Q: What does B2GP-PLYP-D3(BJ)//ωB97X-D3(BJ) give for the gas-phase dissociative electron attachment e⁻ + InMe(NH2) → InMe + NH2⁻ (remark: not checked against measurements)?
A: The thermochemical onset at 0 K is 0.93 eV.

Q: What does PBE0-D3(BJ)//ωB97X-D3(BJ) give for the reaction OsOF(g) + e⁻ → OsF⁺(g) + O(g) + 2e⁻ (remark: not checked against measurements)?
A: The thermochemical onset at 0 K is 14.66 eV.

Task: estimate the r2SCAN-D4//ωB97X-D3(BJ) result for the gas-phase dissociative electron attachment e⁻ + GeMe(OMe) → Ge(OMe)⁻ + CH3 (remark: not checked against measurements).
Answer: thermochemical onset at 0 K 1.78 eV

Q: What does r2SCAN-D4//ωB97X-D3(BJ) give for SH⁻ formation from gaseous B(SH)3 by electron-induced ion-pair dissociation, leaving B(SH)2⁺ (remark: not checked against measurements)?
A: The thermochemical onset at 0 K is 8.99 eV.

Task: estimate the ωB97M-V//ωB97X-D3(BJ) result for the gas-phase dissociative electron attachment e⁻ + Ti(NEt2) → Ti⁻ + NEt2 (remark: not checked against measurements; unsure, as CCSD(T) disagrees; a ground state's spin is unsure).
Answer: thermochemical onset at 0 K 2.60 eV

Q: What does ωB97M-V//ωB97X-D3(BJ) give for the gas-phase ion-pair dissociation e⁻ + B(SiH3)Cl2 → B(SiH3)Cl⁺ + Cl⁻ + e⁻ (remark: not checked against measurements)?
A: The thermochemical onset at 0 K is 8.28 eV.

Task: estimate the r2SCAN-D4//ωB97X-D3(BJ) result for the gas-phase dissociative electron attachment e⁻ + Mo(NtBu)2(NMe2) → Mo(NtBu)2 + NMe2⁻ (remark: not checked against measurements; a ground state's spin is unsure).
Answer: thermochemical onset at 0 K 3.10 eV

Q: What does PBE0-D3(BJ)//ωB97X-D3(BJ) give for the gas-phase ion-pair formation e⁻ + SbH2(tBu) → SbH(tBu)⁺ (rearranged) + H⁻ + e⁻ (remark: not checked against measurements)?
A: The thermochemical onset at 0 K is 9.63 eV.

Q: What does ωB97M-V//ωB97X-D3(BJ) give for the gas-phase electron-impact dissociative ionization e + CO(OH)2 → HOCO⁺ + OH + 2e (parent molecule: carbonic acid)?
A: The thermochemical onset at 0 K is 12.78 eV.

Q: What does ωB97M-V//ωB97X-D3(BJ) give for the gas-phase electron-impact dissociative ionization In(NCO) + e⁻ → NCO⁺ + In + 2e⁻ (remark: not checked against measurements)?
A: The thermochemical onset at 0 K is 15.80 eV.

Q: What does r2SCAN-D4//ωB97X-D3(BJ) give for the gas-phase ion-pair formation e⁻ + HCOOMe → CH3OCO⁺ + H⁻ + e⁻ (parent molecule: methyl formate) (remark: not checked against measurements)?
A: The thermochemical onset at 0 K is 10.84 eV.

Q: What does r2SCAN-D4//ωB97X-D3(BJ) give for the gas-phase dissociative electron attachment e⁻ + LaCl3(NCMe) → LaCl2(NCMe) + Cl⁻ (NCMe: acetonitrile) (remark: not checked against measurements)?
A: The thermochemical onset at 0 K is 1.33 eV.

Q: What does PBE0-D3(BJ)//ωB97X-D3(BJ) give for the gas-phase ion-pair formation e⁻ + GaMe2(NCO) → GaMe(NCO)⁺ + CH3⁻ + e⁻ (remark: not checked against measurements)?
A: The thermochemical onset at 0 K is 10.12 eV.

Q: What does CCSD(T)//ωB97X-D3(BJ) give for the electron-induced cleavage of a free Zr(SH)4 molecule into neutral Zr(SH)3, the SH⁺ fragment ion and 2 outgoing electrons (remark: not checked against measurements)?
A: The thermochemical onset at 0 K is 14.17 eV.

Task: estimate the PBE0-D3(BJ)//ωB97X-D3(BJ) result for the gas-phase dissociative electron attachment e⁻ + MeCHO → CH2CHO + H⁻ (parent molecule: acetaldehyde) (remark: not checked against measurements).
Answer: thermochemical onset at 0 K 3.30 eV

Task: estimate the CCSD(T)//ωB97X-D3(BJ) result for the gas-phase dissociative ionization e⁻ + Ti(NH2)3 → Ti(NH2)2 + NH2⁺ + 2 e⁻ (remark: not checked against measurements).
Answer: thermochemical onset at 0 K 15.38 eV

Task: estimate the ωB97M-V//ωB97X-D3(BJ) result for the gas-phase ion-pair formation e⁻ + AlEt2Cl → AlEt2⁺ + Cl⁻ + e⁻ (remark: not checked against measurements).
Answer: thermochemical onset at 0 K 7.68 eV

Q: What does PBE0-D3(BJ)//ωB97X-D3(BJ) give for the gas-phase ion-pair formation e⁻ + SiCpF → SiCp⁺ + F⁻ + e⁻ (remark: not checked against measurements)?
A: The thermochemical onset at 0 K is 7.89 eV.

Task: estimate the ωB97M-V//ωB97X-D3(BJ) result for the gas-phase ion-pair formation e⁻ + NEtMe2 → NEtMe⁺ (rearranged) + CH3⁻ + e⁻ (parent molecule: ethyldimethylamine) (remark: not checked against measurements).
Answer: thermochemical onset at 0 K 8.37 eV

Task: estimate the PBE0-D3(BJ)//ωB97X-D3(BJ) result for the gas-phase dissociative electron attachment e⁻ + BHMeCl → BHMe + Cl⁻ (remark: not checked against measurements).
Answer: thermochemical onset at 0 K 1.78 eV

Task: estimate the r2SCAN-D4//ωB97X-D3(BJ) result for the gas-phase dissociative electron attachment e⁻ + MoCp2 → MoCp + Cp⁻ (remark: not checked against measurements).
Answer: thermochemical onset at 0 K 3.45 eV

Task: estimate the ωB97M-V//ωB97X-D3(BJ) result for the gas-phase ion-pair formation e⁻ + CFClBr2 → CFBr2⁺ + Cl⁻ + e⁻ (remark: not checked against measurements).
Answer: thermochemical onset at 0 K 7.57 eV

Task: estimate the PBE0-D3(BJ)//ωB97X-D3(BJ) result for the reaction WF3Cl(g) + e⁻ → WF3⁺(g) + Cl(g) + 2e⁻ (remark: not checked against measurements; a ground state's spin is unsure).
Answer: thermochemical onset at 0 K 12.23 eV

Q: What does r2SCAN-D4//ωB97X-D3(BJ) give for the electron-induced cleavage of a free B(SiCl3)Cl2 molecule into neutral BCl2, the SiCl3⁺ fragment ion and 2 outgoing electrons (remark: not checked against measurements)?
A: The thermochemical onset at 0 K is 11.37 eV.